First-principles data

Sn$_2$Ir, (311) film, thickness ≈ 8 Å, Pb substituted for the outermost Sn / DFT-HSE06 / electronic DOS in a window of about ±0.2 eV centered on the Fermi energy: 0.496 states/eV per atom
Au$_2$Sc$_2$Mg (P4/mbm, No. 127) / optB86b-vdW / electronic DOS in a window of about ±0.2 eV centered on the Fermi energy: 0.863 states/eV per atom
HgNaRbF$_6$ (P312, No. 149) / DFT-PBEsol (remark: doubtful: the cell's symmetry or starting geometry may have kept it from a lower structure) / electronic DOS in a window of about ±0.2 eV centered on the Fermi energy: 1.222 states/eV per atom
SnPdAuAg (P3m1, No. 156), (11$\bar{2}$0) facet, 6.2 Å slab / DFT-HSE06 / electronic DOS in a window of about ±0.2 eV centered on the Fermi energy: 0.296 states/eV per atom
InPt$_2$Sc (P4/mmm, No. 123), (1 1 0) facet, 17.0 Å slab / DFT-PBEsol / electronic DOS in a window of about ±0.2 eV centered on the Fermi energy: 0.401 states/eV per atom
RhIrW$_2$ (I4/mmm, No. 139), (1 0 0) facet, 5.8 Å slab / DFT-PBEsol / electronic DOS in a window of about ±0.2 eV centered on the Fermi energy: 0.981 states/eV per atom
ScSrP (P4/nmm, No. 129), (1 0 0) facet, 16.6 Å slab / DFT-r2SCAN / electronic DOS in a window of about ±0.2 eV centered on the Fermi energy: 0.756 states/eV per atom
Hf$_4$C$_2$AsTe (P$\bar{6}$m2, No. 187), (11$\bar{2}$0) facet, 8.6 Å slab / HSE12s / electronic DOS in a window of about ±0.2 eV centered on the Fermi energy: 0.390 states/eV per atom
CoIr$_2$Ru (P4/mmm, No. 123), (1 1 0) facet, 3.8 Å slab / HISS / electronic DOS in a window of about ±0.2 eV centered on the Fermi energy: 0.612 states/eV per atom / spin polarisation in the vicinity of the Fermi level: -0.12 % / maximum atom-resolved spin moment: 2.134 Bohr magnetons
Au$_4$MgCa$_2$Sr (R$\bar{3}$m, No. 166) / DFT-HSE06 / electronic DOS in a window of about ±0.2 eV centered on the Fermi energy: 0.460 states/eV per atom
Ni$_2$PtW (I$\bar{4}$m2, No. 119), (1 0 0) facet, 3.6 Å slab / vdW-DF3-opt1 / electronic DOS in a window of about ±0.2 eV centered on the Fermi energy: 0.877 states/eV per atom
ZnRu$_2$Y$_3$ (P4/mmm, No. 123), (1 1 0) facet, 4.8 Å slab / r2SCAN+SOC (remark: doubtful) / electronic DOS in a window of about ±0.2 eV centered on the Fermi energy: 0.986 states/eV per atom
Ni2AgAl3 (P3m1) / DFT-PBEsol / electronic DOS in a window of about ±0.2 eV centered on the Fermi energy: 0.432 states/eV per atom / Voigt–Reuss–Hill shear modulus: 47.56 GPa / Young's modulus E in the Hill approximation: 127.0 GPa / elastic stiffness c11: 186.8 GPa / elastic stiffness c12: 106.6 GPa / elastic stiffness c13: 77.68 GPa
Z-phase CrNbN, (1 1 0) facet, 4.2 Å slab / DFT-PBEsol / electronic DOS in a window of about ±0.2 eV centered on the Fermi energy: 0.671 states/eV per atom
Pb$_2$Pt (I4/mcm, No. 140) / DFT-PBEsol / electronic DOS in a window of about ±0.2 eV centered on the Fermi energy: 0.499 states/eV per atom
Al$_4$Np (Imma, No. 74), (1 0 0) facet, 4.4 Å slab / PBEsol+SOC (remark: not the ground state; doubtful) / electronic DOS in a window of about ±0.2 eV centered on the Fermi energy: 1.603 states/eV per atom
SnNbTi$_2$ (Ama2, No. 40) / r2SCAN+D3(BJ) / electronic DOS in a window of about ±0.2 eV centered on the Fermi energy: 1.448 states/eV per atom
Y$_2$SiSe (I4$_1$/amd, No. 141), (1 1 0) facet, 8.1 Å slab / r2SCAN+SOC (remark: doubtful) / electronic DOS in a window of about ±0.2 eV centered on the Fermi energy: 0.337 states/eV per atom
LaZrSi (P4/nmm) / DFT-r2SCAN / electronic DOS in a window of about ±0.2 eV centered on the Fermi energy: 1.223 states/eV per atom
Al$_3$CoRh$_2$ (P4/mmm, No. 123) / DFT-PBEsol / electronic DOS in a window of about ±0.2 eV centered on the Fermi energy: 0.300 states/eV per atom / spin polarisation in the vicinity of the Fermi level: 15.68 % / Voigt–Reuss–Hill shear modulus: 115.2 GPa / Young's modulus E in the Hill approximation: 291.1 GPa / elastic stiffness c11: 329.4 GPa / elastic stiffness c12: 145.4 GPa
YAuCuSi2, (100) film, about 10 Å thick / HISS / electronic DOS in a window of about ±0.2 eV centered on the Fermi energy: 0.261 states/eV per atom
RuNb$_2$ (P$\bar{3}$m1, No. 164), (11$\bar{2}$0) facet, 9.0 Å slab / DFT-HSE06 / electronic DOS in a window of about ±0.2 eV centered on the Fermi energy: 0.592 states/eV per atom
Ti4IrAu (P4/mmm) / r2SCAN+SOC / electronic DOS in a window of about ±0.2 eV centered on the Fermi energy: 0.453 states/eV per atom
Sc$_3$GeS$_2$ (Immm, No. 71) / WC / electronic DOS in a window of about ±0.2 eV centered on the Fermi energy: 0.324 states/eV per atom